Calculated properties

tetragonal strontium zirconate (I4/mcm, no. 140) by DFT-HSE06 → computed E_gap 5.22 eV
PdAu2 (Immm, no. 71) by MS2 → computed E_gap 0.00 eV